Calculated properties

Formula, Space group, Method, Result
V6MoFe5, Immm, DFT (r2SCAN), 3d orbital population per V atom (occupied states) 3.9; occupied V 3d band center relative to the Fermi level -2.27 eV; 4d orbital population per Mo atom (occupied states) 5.5; occupied Mo 4d band center relative to the Fermi level -2.64 eV; 3d orbital population per Fe atom (occupied states) 6.7; occupied Fe 3d band center relative to the Fermi level -3.05 eV
La2GaSi2, C2/m, DFT (r2SCAN), 5d orbital population per La atom (occupied states) 2.2; occupied La 5d band center relative to the Fermi level -2.12 eV; 4f orbital population per La atom (occupied states) 0.1; occupied La 4f band center relative to the Fermi level -1.58 eV; 4s orbital population per Ga atom (occupied states) 1.0; occupied Ga 4s band center relative to the Fermi level -7.32 eV
Y3Co3Ga8, Immm, DFT (r2SCAN), 4p orbital population per Ga atom (occupied states) 2.3; occupied Ga 4p band center relative to the Fermi level -3.40 eV
AgZn4In, F-43m, DFT (r2SCAN), 4d orbital population per Ag atom (occupied states) 9.9; occupied Ag 4d band center relative to the Fermi level -5.24 eV; 3d orbital population per Zn atom (occupied states) 10; occupied Zn 3d band center relative to the Fermi level -8.18 eV; 5s orbital population per In atom (occupied states) 1.6; occupied In 5s band center relative to the Fermi level -5.83 eV
CoRh6Ir, P4/mmm, DFT (r2SCAN), 3d orbital population per Co atom (occupied states) 7.6; occupied Co 3d band center relative to the Fermi level -2.83 eV; 4d orbital population per Rh atom (occupied states) 8.2; occupied Rh 4d band center relative to the Fermi level -3.14 eV; 5d orbital population per Ir atom (occupied states) 7.8; occupied Ir 5d band center relative to the Fermi level -3.79 eV
alpha-sodium vanadium oxyphosphate, -, r2SCAN+U, 3d orbital population per V atom (occupied states) 2.9; centre of gravity of the occupied V 3d states with respect to the top of the valence band -3.45 eV; 3p orbital population per P atom (occupied states) 1.0; centre of gravity of the occupied P 3p states with respect to the top of the valence band -6.25 eV; 2p orbital population per O atom (occupied states) 5.0; centre of gravity of the occupied O 2p states with respect to the top of the valence band -3.86 eV
LiMg3(PO4)(P2O7), Pnma, DFT (r2SCAN), 3p orbital population per P atom (occupied states) 1.1; centre of gravity of the occupied P 3p states with respect to the top of the valence band -4.98 eV; 2p orbital population per O atom (occupied states) 5.2; centre of gravity of the occupied O 2p states with respect to the top of the valence band -2.67 eV
C7H2Cl3N, P2_1/c, r2SCAN+rVV10, 2p orbital population per C atom (occupied states) 2.6; centre of gravity of the occupied C 2p states with respect to the top of the valence band -4.80 eV; 1s orbital population per H atom (occupied states) 0.7; centre of gravity of the occupied H 1s states with respect to the top of the valence band -5.83 eV; 2p orbital population per N atom (occupied states) 3.2; centre of gravity of the occupied N 2p states with respect to the top of the valence band -4.72 eV
HfNb8B12, Immm, DFT (r2SCAN), 5d orbital population per Hf atom (occupied states) 3.0; occupied Hf 5d band center relative to the Fermi level -4.35 eV; 4d orbital population per Nb atom (occupied states) 4.1; occupied Nb 4d band center relative to the Fermi level -3.52 eV; 2p orbital population per B atom (occupied states) 2.5; occupied B 2p band center relative to the Fermi level -5.08 eV
MnGa2Cl8, Pc, r2SCAN+U+rVV10, 3d orbital population per Mn atom (occupied states) 5.2; centre of gravity of the occupied Mn 3d states with respect to the top of the valence band -2.66 eV; 4s orbital population per Ga atom (occupied states) 0.9; centre of gravity of the occupied Ga 4s states with respect to the top of the valence band -8.10 eV; 4p orbital population per Ga atom (occupied states) 1.5; 3p orbital population per Cl atom (occupied states) 5.4
YNi2Ge, Pnma, DFT (r2SCAN), 4p orbital population per Ge atom (occupied states) 3.2; occupied Ge 4p band center relative to the Fermi level -3.70 eV
Y3Ga4Si2, C2/m, DFT (r2SCAN), 4d orbital population per Y atom (occupied states) 2.2; occupied Y 4d band center relative to the Fermi level -2.37 eV; 4s orbital population per Ga atom (occupied states) 0.9; occupied Ga 4s band center relative to the Fermi level -7.99 eV; 4p orbital population per Ga atom (occupied states) 2.4; occupied Ga 4p band center relative to the Fermi level -3.57 eV